With r²SCAN, we obtain for hexagonal PPdZr in P-62m a Zr 4d orbital occupancy per atom of 3.2, a band center ε_4d − EF of occupied Zr states of -3.06 eV, a Pd 4d orbital occupancy per atom of 9.1, a band center ε_4d − EF of occupied Pd states of -4.28 eV, a P 3p orbital occupancy per atom of 3.7 and a band center ε_3p − EF of occupied P states of -4.89 eV.
Calculations on monoclinic Ba2BiHgP in P2_1/m with r2SCAN+rVV10 yield a Bi 6p orbital occupancy per atom of 4.6, a bismuth 6p band centre (filled states only, valence band top at zero) of -1.83 eV, a P 3p orbital occupancy per atom of 4.8 and a phosphorus 3p band centre (filled states only, valence band top at zero) of -1.75 eV.
Calculations on La6Rh3Pt in P21/m with r²SCAN yield a La 5d orbital occupancy per atom of 2.1, a band center ε_5d − EF of occupied La states of -2.07 eV, a La 4f orbital occupancy per atom of 0.2, a band center ε_4f − EF of occupied La states of -2.23 eV, a Rh 4d orbital occupancy per atom of 8.3 and a band center ε_4d − EF of occupied Rh states of -2.68 eV.
Calculations on monoclinic PmRb2SmTe4 in P2/m with r2SCAN+rVV10 yield a Rb 4p orbital occupancy per atom of 6.0, a rubidium 4p band centre (filled states only, valence band top at zero) of -11.06 eV, a Pm 5d orbital occupancy per atom of 1.8, a Sm 5d orbital occupancy per atom of 1.8, a Te 5s orbital occupancy per atom of 1.7 and a tellurium 5s band centre (filled states only, valence band top at zero) of -9.93 eV.